DFT results

r²SCAN+rVV10 run on CoPdZnIn in F-43m, no. 216, pressurized to 4 GPa finished: magnetization M = 0.47 Bohr magnetons per atom
HSEsol run on vanadium(IV) selenide, ultrathin sheet finished: VBM depth below vacuum = 6.27 eV
vdW-DF-cx run on TaSiC2 in P63mc, no. 186 (remark: doubtful: it includes the strain energy of another functional's geometry) finished: formation enthalpy = 0.09 eV atom⁻¹
PBE+D3(BJ) run on LaSbN2I2 in Pmm2, no. 25, pressurized to 1 GPa finished: unit-cell parameter a = 3.830 angstrom, b-axis length = 4.154 angstrom, c-axis lattice parameter = 9.728 angstrom, ρ = 5.820 g/cm3, mean nearest-neighbour distance = 2.504 angstrom, min. Sb–1NN distance = 2.136 angstrom
r²SCAN+rVV10 run on Bi2S3, sheet finished: calculated electronic band gap = 1.37 eV
DFT-PBEsol run on HfMoN2 in P-6m2, no. 187, (11-20) plane strained biaxially by +1% finished: calculated electronic band gap = 0.00 eV
PET-OMAD-S+D3(BJ) (machine-learned potential) run on ordered ScGa0.5Al0.5S3 in R3, no. 146, uniaxial [0001] strain of +1% finished: cell volume per atom = 18.7 A^3/atom
DFT (LDA) run on MoOs2Al in Fm-3m, no. 225 finished: lowest zone-centre optic mode frequency (negative when imaginary) = 181.1 1/cm
DFT-PBE run on Ba3CaH8 in Pm-3m finished: C44 = 19.86 GPa, ν_VRH = 0.235, polycrystalline P-wave velocity = 4.129 km s⁻¹, transverse elastic wave velocity in the polycrystal = 2.430 km s⁻¹, θD from the mean sound velocity = 300.6 K
DFT (r2SCAN) run on RuTiCN in P63mc, at 2 GPa finished: ΔV/V = -1.399 %
DFT-PBEsol run on AlGa2P3 in I-4m2 finished: unit-cell parameter a = 3.855 angstrom, c-axis lattice parameter = 16.33 angstrom, ρ = 3.548 g/cm3, mean nearest-neighbour distance = 2.359 angstrom
TPSS run on carbon in Fd-3m, no. 227 finished: calculated electronic band gap = 4.16 eV; vs expt.: band gap 5.4 eV (diamond, 300 K)